{"compound": "TiPt6Pd", "space_group": "P4/mmm", "system": "+2% biaxial (001) strain at constant perpendicular cell length", "method": "DFT-r2SCAN", "computed VBM–CBM gap [eV]": 0.0}